DFT results

formula, system, functional, remark, transition level above valence band of 4H-SiC (+4/+3) [eV], transition level above valence band of 4H-SiC (+4/+2) [eV], transition level above valence band of 4H-SiC (+3/+2) [eV]
O vacancy with added 2 H near the interface of SiO2 on the polar faces of 4H-SiC, "0.9 Å into the amorphous SiO2 from interface 1, the Si face, (0001), of 4H-SiC against SiO2", r²SCAN, one site in one model; one charge is only metastable; the passivant doesn't stay bonded at the defect; the same calculation in HSE06 missed its lab check, -0.01, -0.93, -1.85